Simulation summary

When Cs3 F6 K1 Rb2 in C2/m is calculated with r2SCAN meta-GGA, the energy above hull is 13 meV/atom, the cohesive energy is 3.67 eV/atom and the density is 4.16 g/cm³.
We ran r2SCAN meta-GGA on Al4 Au3 Ba2 Mg1 in P-4m2 and found that its permittivity at 633 nm (ε1) is -5.6 and its permittivity at 633 nm (ε2) is 15.
We ran r2SCAN+rVV10 on Br1 Cl3 Cs2 Yb1 in I4mm and found that its nearest neighbours (Yb–Cl) is 2.67 Å, its nearest neighbours (Yb–Br) is 2.90 Å, its nearest neighbours (Cs–Cl) is 3.48 Å and its nearest neighbours (Cs–Br) is 3.51 Å.
We ran r2SCAN+rVV10 on Cr1 Cs1 Ge1 Te3 in P21/m and found that its quadrupole coupling size (Cr) is 2.40 MHz, its highest NQR line (Cr) is 1.30 MHz, its field gradient Vzz (Ge) is -6.59 ×10²¹ V/m², its field gradient's asymmetry (Ge) is 0.17, its quadrupole coupling size (Ge) is 31.2 MHz and its highest NQR line (Ge) is 5.19 MHz.